a-InGaZnO (In:Ga:Zn = 5:1:6), Ga atom (bonded to 4 O at 1.83 to 1.90 Å), quenched structure 3, no defects / LAK on r²SCAN geometries (remark: such values missed their lab check; a learned potential made the glass) / ⁷¹Ga quadrupole coupling C_Q (eQV_zz/h) 17.0 MHz
aqueous conversion of [Sn(SO4)(H2O)3] (distorted seesaw, singlet, ligand bound by 1 sulfuryl O) to [Sn(SO4)(H2O)2] (trigonal pyramidal, singlet, ligand bound by 1 sulfuryl O), balanced by liquid water; ligand, in any protonation state: sulfate / LC-ωPBE-D3(BJ)/SMD//B3LYP-D4 with no outer waters (remark: not checked against measurements) / standard-state Gibbs free energy change (25 °C) -2.0 kJ/mol